According to RPBE, a neutral Sb interstitial in NaSbO3 (Fd-3m) (40-atom cell, from the pure elements) (remark: doubtful: it includes the strain energy of another functional's geometry) has a formation energy of 3.4 eV.
According to DFT-PBE, the NiCoSi₂ (001) surface (P2₁, #4) (8.8 Å film) has a work function of 4.7 eV.